[r2SCAN] interstitially incorporated Co in amorphous Hf2Si2O5N2, charge +2, Fermi level at mid-gap, mean over cells' lowest sites (remark: not checked against measurements; a learned potential made the glass): solution energy (against bulk Co) = 1.30 eV, solution energy (against a free Co atom) = -3.33 eV
[r2SCAN] diamond cubic elemental silicon, interstitial aluminum, charge +2, 1 unpaired electron: on-site force constant of Al (in any direction) = 7.6 eV/Å²
[r2SCAN] 4H-SiC in P63mc, Al on Si's site next to interstitial F, on the hexagonal site of Si, net spin 0 μB at charge 0 and 1 μB at charge -1, in a metastable form at charge 0 (remark: a lower electronic state was found; one charge is never the lowest (negative U); the carrier changes its orbital on the way; one vibration describes it poorly; such barriers missed their lab check, and real ones can be far lower): classical capture barrier from the configuration-coordinate curves (hole capture at charge -1) = 0.03 eV
[rev-vdW-DF2] clean Ir(111), ordered monolayer of the alcohol C10H5F17O (R-OH → RO* + ½ H2, R = 1H,1H,2H,2H-perfluorodecyl), 2.62 molecules per nm², 1 per cell: number of gauche bonds in the tails = 0 per cell, mean number of bonds to the surface = 2 per molecule, mean bond length from the molecule's O to the surface's Ir = 2.17 Å
[r2SCAN+rVV10] rs-GaN with 4.17 cation% Be and 4.17 cation% Ti, stress-free, one quasi-random Ga44Be2Ti2N48 cell: effective coordination number of Ga = 5.9, mean bond length of Ga = 2.101 Å, effective coordination number of Ti = 5.6, mean bond length of Ti = 2.071 Å, effective coordination number of Be = 3.0, mean bond length of Be = 1.718 Å
[rev-vdW-DF2] the reaction Co(tmeda)Cl2* → Co(CH3N(CH2)CH2CH2N(CH3)CH3)Cl2* + H* on Si-terminated CoSi2(111) precovered with 8.1 Cl per nm², 1.49 nm² cell, tmeda: tetramethylethylenediamine (remark: this method missed its lab check on clean surfaces' barriers; the barrier may be far too high, as the path may not begin at the reactant's lowest pose; the surface itself rearranges): energy of the transition state relative to the gas-phase reactant = 1.44 eV
[RPBE//rev-vdW-DF2] reaction Co(CH2CHCH2)(CO)3* → Co(CH2CHCH2)(CO)2* + CO* on Co/Si-terminated CoSi(100) precovered with 5.1 CH3 per nm², 1.56 nm² cell: energy of the transition state relative to the gas-phase reactant = 1.36 eV
[r2SCAN] amorphous InGaZnO4, O atom (bonded to 2 Ga and 1 Zn; 3.15 Å from the defect) at interstitial H (charge +1; as a hydroxyl; nearest metals Ga at 2.3 Å, In at 2.5 Å, Zn at 2.5 Å, In at 2.8 Å and In at 3.4 Å) (remark: such values missed their lab check; a learned potential made the glass; includes a lasting rearrangement of the glass): quadrupole coupling C_Q of ¹⁷O = 5.99 MHz, field-gradient asymmetry η = 0.60
[harmonic transition-state theory on RPBE//rev-vdW-DF2] F loss from SiF4* to give SiF3* and F* on the Si-terminated (210) facet of HfSi (axis convention b < c < a) (remark: DFT didn't follow the whole path): log10 of the forward rate constant in s⁻¹ (200 °C) = 8.3, log10 of the forward rate constant in s⁻¹ (300 °C) = 9.0, log10 of the forward rate constant in s⁻¹ (400 °C) = 9.4, log10 of the backward rate constant in s⁻¹ (300 °C, per site at unit coverages) = 2.6, log10 of the reaction probability per collision from the gas (300 °C) = -7.2
[CCSD(T)//ωB97X-D3(BJ)] gas-phase dissociative ionization e⁻ + Zr(MeCp)(OMe) → Zr(MeCp) + OCH3⁺ (rearranged) + 2 e⁻ (remark: not checked against measurements; a ground state's spin is unsure): thermochemical threshold energy at 0 K = 12.53 eV
[r2SCAN] amorphous ternary oxide containing indium and gallium in a mole ratio of 1 to 1, O atom (neighbours Ga at 1.89 Å (which has 4 O), Ga at 1.92 Å (4 O), Ga at 1.97 Å (5 O); 2.43 Å from the defect) at an O vacancy holding one H (charge +1; as H on metal; the missing O was bonded to 3 Ga; nearest metals Ga at 1.7 Å, Ga at 2.0 Å, Ga at 2.3 Å, Ga at 3.3 Å and In at 3.5 Å) (remark: such values missed their lab check; a learned potential made the glass): quadrupole coupling C_Q of ¹⁷O = 4.66 MHz, field-gradient asymmetry η = 0.48
[r2SCAN+rVV10] LiF (100), ligand transfer F* + SiF2Cl2 → Cl* + SiF3Cl, which hands Cl to a top Li atom (originally bonded to 5 F), 1.18 nm² cell (remark: this method missed its lab check on barriers; a lower path may exist): activation barrier (from the adsorbed state) = 0.76 eV, transition-state energy (relative to the separated reactants) = 0.32 eV, reverse barrier (from the adsorbed products) = 0.92 eV, overall barrier (largest rise from any state to a later one, desorption included) = 0.76 eV
[ωB97X-D3(BJ)] reactant complex of the gas-phase ligand exchange Cu(acac)2 + Al(C2H5)3 → Cu(C2H5)(acac) + Al(C2H5)2(acac), doublet; acac: acetylacetonate: Al-O distance (bond that the reaction forms) = 1.95 Å, Al-O Mayer bond order (bond that the reaction forms) = 0.39
[r2SCAN on HSE06 geometries] ferroelectric orthorhombic hafnium(IV) oxide, substitutional titanium on the hafnium site complexed with interstitial hydrogen, charge 0, spin 1/2, about C1 symmetry, nucleus: O with 1 Ti at 2.09 Å and 3 Hf at 2.11 to 2.21 Å, 2.09 Å from the atom with the most spin (remark: the electron may be partly the host's own; in a test radical the isotropic part was over 25% off the all-electron value): isotropic ¹⁷O hyperfine coupling a = 1.73 MHz, axial ¹⁷O hyperfine coupling b (A∥ = a + 2b) = -1.74 MHz
[r2SCAN] C54 TiSi2(001)/3C-SiC(111) (Si-terminated) coincidence interface with Mo at a substitutional Si site, substituting on the most compressed Si site, one solute atom per 0.59 nm², matched at 3:7 surface cells, rotated by 10.7°, SiC strained by 1.6% and 1%, with a the shortest axis and c the longest (remark: not checked against measurements; an idealized interface, with no sites tried inside the SiC): segregation energy from a substitutional site in bulk TiSi2 (negative if bound) = -1.86 eV
[PBEsol ΔSCF on HSE06 geometries] amorphous HfO2/amorphous InGa3Zn2O8 heterostructure, O atom (bonded to 1 Sn at 1.92 Å, 1 Ga at 1.92 Å and 1 In at 2.07 Å; bonded to the added Sn; 2.3 Å into the amorphous InGa3Zn2O8 from the interface) at Sn on Ga's site with added H (charge +2; 2.3 Å into the amorphous InGa3Zn2O8 from the interface) in a stack (remark: atoms' shifts narrowly missed their lab check; one small model of the interface; includes a wider rearrangement of the stack; atoms move off their sites): core-level O 1s binding-energy shift (relative to the mean line inside the amorphous InGa3Zn2O8 without the defect) = -0.07 eV, initial-state part of the O 1s shift (relative to the mean line inside the amorphous InGa3Zn2O8 without the defect) = -0.13 eV, final-state (screening) part of the O 1s shift (relative to the mean line inside the amorphous InGa3Zn2O8 without the defect) = 0.06 eV